When the aqueous oxidation of the Ge-Ge bond of GeH2-Ge on an edge of a ten-atom cage cut from germanium and capped with H, as on a (100) face (a cluster model of germanium) by H2O2 (3 further explicit waters, etchant at 1 mol/L, one-step oxidation) is calculated with ωB97M-V/SMD//B3LYP-D4 (remark: this method missed its lab check; probably too high, as this functional overestimates saddles with a long O-O bond), the electronic energy of the transition state relative to the separated reactants (2 Ge-O bonds form, Ge-Ge breaks, O-O breaks and H transfer) is 122.2 kJ/mol.